r2SCAN run on TaGe2 (space group P3212), Sb substituting for Ge, 1 in 18 finished: substitution energy = 0.99 eV
r2SCAN run on AlRuMnTi (110) surface (space group F-43m), 6.3 Å film (remark: doubtful) finished: work function = 4.65 eV
SCAN run on Al2In3PSb4 (space group Cm), indium-site silicon (Si_In) (site 2 of 3), 1 in 9 (remark: doubtful: it includes the strain energy of another functional's geometry) finished: substitution energy = 1.27 eV
HSE06 run on ZnPd3Mg2 (110) surface (space group P4/mmm), 6.3 Å film (remark: doubtful) finished: work function = 4.08 eV